A substitutional antimony dopant complexed with a lattice vacancy in diamond-cubic Ge in Fd3̄m (net magnetization 2 μB (q = -1), 1 μB (q = -2)) was studied in DD-r2SCAN (remark: the spin is unsure; depends on the cell's size; such values missed their lab check), where its E_rel (q = -1, from the q = -2 geometry) equals 0.04 eV, its HR factor, q = -1, starting at the q = -2 geometry equals 3.5, its effective mode energy in charge state -1, one-dimensional -1/-2 configuration coordinate equals 11 meV, its E_rel (q = -2, from the q = -1 geometry) equals 0.05 eV, its HR factor, q = -2, starting at the q = -1 geometry equals 4.3 and its effective mode energy in charge state -2, one-dimensional -1/-2 configuration coordinate equals 13 meV. A substitutional magnesium impurity at the silicon site complexed with an interstitial hydrogen atom in quartz (SiO₂) in P3₂21 (net magnetization 0 μB (q = +1), 1 μB (q = 0), metastable geometry for q = +1) was studied in HISS (remark: it has rearranged away from the named sites; a lower electronic state was found; such values missed their lab check), where its E_rel (q = +1, from the q = 0 geometry) equals 3.58 eV and its E_rel (q = 0, from the q = +1 geometry) equals 5.57 eV. Fe on Al's site in alpha-Al2O3 in R-3c (net spin 4 μB at charge -1 and 3 μB at charge -2) was studied in DD-r2SCAN (remark: such values missed their lab check), where its E_rel (q = -1, from the q = -2 geometry) equals 1.24 eV, its HR factor, q = -1, starting at the q = -2 geometry equals 19, its effective mode energy in charge state -1, one-dimensional -1/-2 configuration coordinate equals 56 meV, its E_rel (q = -2, from the q = -1 geometry) equals 1.21 eV, its HR factor, q = -2, starting at the q = -1 geometry equals 19 and its effective mode energy in charge state -2, one-dimensional -1/-2 configuration coordinate equals 53 meV. An interstitial manganese atom in diamond cubic Si in Fd3̄m (net magnetization 4 μB (q = +1), 3 μB (q = 0)) was studied in HISS (remark: from an extrapolated curve; such values missed their lab check), where its E_rel (q = 0, from the q = +1 geometry) equals 0.06 eV and its HR factor, q = 0, starting at the q = +1 geometry equals 2.5. Within HSE06, a substitutional tungsten impurity at the gallium site in wurtzite GaN (net magnetization 0 μB (q = +3), 1 μB (q = +2)) (remark: such values missed their lab check) is found to have an E_rel (q = +3, from the q = +2 geometry) of 0.66 eV, a HR factor, q = +3, starting at the q = +2 geometry of 12, an effective mode energy in charge state +3, one-dimensional +3/+2 configuration coordinate of 47 meV, an E_rel (q = +2, from the q = +3 geometry) of 0.63 eV, a HR factor, q = +2, starting at the q = +3 geometry of 12 and an effective mode energy in charge state +2, one-dimensional +3/+2 configuration coordinate of 46 meV. An interstitial hydrogen atom in 2H-AlN (net magnetization 0 μB (q = +1), 1 μB (q = 0), metastable geometry for q = +1) was studied in DD-r2SCAN (remark: one charge is never the lowest (negative U); such values missed their lab check), where its E_rel (q = +1, from the q = 0 geometry) equals 3.75 eV. A vacancy of In in bixbyite In2O3 in Ia-3 (on the In site with 6 O neighbours at a mean 2.19 Å, net spin 1 μB at charge 0 and 0 μB at charge -1) was studied in r²SCAN (remark: one charge is never the lowest (negative U); a lower electronic state was found; such values missed their lab check), where its E_rel (q = 0, from the q = -1 geometry) equals 0.95 eV, its HR factor, q = 0, starting at the q = -1 geometry equals 28, its effective mode energy in charge state 0, one-dimensional 0/-1 configuration coordinate equals 29 meV, its E_rel (q = -1, from the q = 0 geometry) equals 1.21 eV, its HR factor, q = -1, starting at the q = 0 geometry equals 38 and its effective mode energy in charge state -1, one-dimensional 0/-1 configuration coordinate equals 29 meV. Within HSE06, an oxygen vacancy complexed with an oxygen vacancy in ZnGaInO₄ in P2/m (ordered cations, at the O sites with nearest neighbours 3 In + 1 Zn (d_avg = 2.12 Å) and 3 In + 1 Zn (d_avg = 2.12 Å), spin moment 1 μB in the +1 charge state and 0 μB in the 0 charge state, with the 0 state in a metastable geometry) (remark: one charge is never the lowest (negative U); from an extrapolated curve; such values missed their lab check) is found to have an E_rel (q = 0, from the q = +1 geometry) of 0.85 eV and a HR factor, q = 0, starting at the q = +1 geometry of 46. An interstitial molybdenum atom in m-HfO₂ (net magnetization 1 μB (q = +5), 2 μB (q = +4)) was studied in HISS (remark: the spin is unsure; an unsure charge correction; such values missed their lab check), where its E_rel (q = +5, from the q = +4 geometry) equals 1.02 eV, its HR factor, q = +5, starting at the q = +4 geometry equals 21, its effective mode energy in charge state +5, one-dimensional +5/+4 configuration coordinate equals 42 meV, its E_rel (q = +4, from the q = +5 geometry) equals 1.05 eV, its HR factor, q = +4, starting at the q = +5 geometry equals 22 and its effective mode energy in charge state +4, one-dimensional +5/+4 configuration coordinate equals 41 meV. Within HISS, a substitutional palladium impurity at the zinc site in wurtzite ZnO (net magnetization 2 μB (q = +2), 3 μB (q = +1)) (remark: a lower electronic state was found; such values missed their lab check) is found to have an E_rel (q = +1, from the q = +2 geometry) of 1.76 eV. Within DD-r2SCAN, an interstitial boron atom in zincblende SiGe (chemically ordered alloy, total spin moment of 0 μ_B in the +1 charge state and 1 μ_B in the 0 charge state, with the +1 state in a metastable geometry) (remark: one charge is never the lowest (negative U); such values missed their lab check) is found to have an E_rel (q = +1, from the q = 0 geometry) of 0.23 eV, a HR factor, q = +1, starting at the q = 0 geometry of 16, an effective mode energy in charge state +1, one-dimensional +1/0 configuration coordinate of 15 meV, an E_rel (q = 0, from the q = +1 geometry) of 0.08 eV, a HR factor, q = 0, starting at the q = +1 geometry of 6.8 and an effective mode energy in charge state 0, one-dimensional +1/0 configuration coordinate of 11 meV. A substitutional gallium impurity at the silicon site in β-Si₃N₄ in P6₃/m (net magnetization 1 μB (q = 0), 0 μB (q = -1)) was studied in HSE06 (remark: from an extrapolated curve; such values missed their lab check), where its E_rel (q = 0, from the q = -1 geometry) equals 0.66 eV and its HR factor, q = 0, starting at the q = -1 geometry equals 10. Within HISS, a substitutional phosphorus impurity at the silicon site complexed with an interstitial hydrogen atom in 4H-SiC (quasi-cubic (k) Si site, total magnetic moment 0 μB for q = +2 and 1 μB for q = +1, metastable configuration for q = +1) (remark: one charge is never the lowest (negative U); it has rearranged away from the named sites; the pair isn't bound at some charges; from an extrapolated curve; such values missed their lab check) is found to have an E_rel (q = +1, from the q = +2 geometry) of 1.08 eV. A substitutional oxygen impurity at the phosphorus site in zincblende GaP in F4̄3m (net magnetization 0 μB (q = +1), 1 μB (q = 0)) was studied in HSE06 (remark: this level is far from its measurements; such values missed their lab check), where its E_rel (q = +1, from the q = 0 geometry) equals 0.43 eV, its HR factor, q = +1, starting at the q = 0 geometry equals 26, its effective mode energy in charge state +1, one-dimensional +1/0 configuration coordinate equals 16 meV, its E_rel (q = 0, from the q = +1 geometry) equals 0.30 eV, its HR factor, q = 0, starting at the q = +1 geometry equals 19 and its effective mode energy in charge state 0, one-dimensional +1/0 configuration coordinate equals 15 meV. Interstitial Ga in β-Ga2O3 in C2/m (net spin 1 μB at charge +2 and 0 μB at charge +1) was studied in r²SCAN (remark: one charge is never the lowest (negative U); such values missed their lab check), where its E_rel (q = +2, from the q = +1 geometry) equals 1.11 eV, its HR factor, q = +2, starting at the q = +1 geometry equals 32, its effective mode energy in charge state +2, one-dimensional +2/+1 configuration coordinate equals 28 meV and its effective mode energy in charge state +1, one-dimensional +2/+1 configuration coordinate equals 31 meV. A substitutional manganese impurity at the lanthanum site in hexagonal La₂O₃ in P3̄m1 (net magnetization 1 μB (q = +3), 2 μB (q = +2)) was studied in r²SCAN (remark: the spin is unsure; may be a broken-symmetry spin state; one charge would lose its carrier to a band; from an extrapolated curve; such values missed their lab check), where its E_rel (q = +3, from the q = +2 geometry) equals 0.48 eV and its HR factor, q = +3, starting at the q = +2 geometry equals 16.